Simulation summary

Formula; Space group; System; Functional; Remark; Result
W₂Mo₂Co; Cm; -; EAM (force field); -; "G_VRH 105.9 GPa; Young's modulus (Voigt–Reuss–Hill average) 277.0 GPa; Poisson's ratio (Voigt–Reuss–Hill average) 0.308; polycrystalline P-wave velocity 5.322 km s⁻¹; polycrystalline transverse sound velocity 2.805 km s⁻¹; Debye temperature (elastic) 376.4 K"
In₅Al₂Sb₇; Imm2; neutral Sb-site vacancy (VSb) (site 1 of 4), vs. pure elements, 28 atoms/cell; BLYP; doubtful: it includes the strain energy of another functional's geometry; ΔEf 1.6 eV
Nb4Pd9Pt3; Cm; -; optB88-vdW; doubtful: it includes the strain energy of another functional's geometry; formation energy referenced to the Pmmn phases of NbPt₃ and NbPd₃ -27.38 meV atom⁻¹
Mg₃Y₄Ir; P4/mmm; substitutional Ca impurity at the Y site (CaY) (14-fold site), 1 of 16 replaced; PET-OMAD-S (machine-learned potential); -; substitutional energy 0.2 eV
Hf₂NbGe₂; P4/mbm; -; LAK; doubtful: it includes the strain energy of another functional's geometry; heat of formation -0.7 eV per atom
NaBa3Ru2O9; P-3m1; -; r²SCAN; -; "a 5.743 Å; lattice parameter c 7.103 Å"
Ag₂NiGaF₈ (010) surface; Cmmm; 3.7 Å thick film; r2SCAN+rVV10; -; "mean density of states in a window of roughly ±0.2 eV centred on EF 0.304 states/eV per atom; maximum local spin moment 1.495 Bohr magnetons"
Hg₅ZnTe₆; P3m1; substitutional In impurity at the Hg site (InHg) (site 3 of 5), 1 of 15 replaced; PBEsol; doubtful; substitutional energy 0.1 eV